DFT results

PBEsol run on AlGa2InP3Sb (#6) finished: energy of mixing from In3AlP3Sb and Ga3AlP3Sb in the R3m structure = 19.84 meV/atom